Simulation summary

## PtAl₂ (Fm3̄m), fluorite structure, uniaxial tension along [210], all other stress components relaxed
r²SCAN results
remark: past the first instability in r2SCAN
true stress σ at a tensile strain of 25%: 24.9 GPa
true stress σ at a tensile strain of 27.5%: 26.3 GPa
true stress σ at a tensile strain of 30%: 27.2 GPa
true stress σ at a tensile strain of 32.5%: 27.6 GPa
true stress σ at a tensile strain of 35%: 27.3 GPa
true stress σ at a tensile strain of 37.5%: 26.1 GPa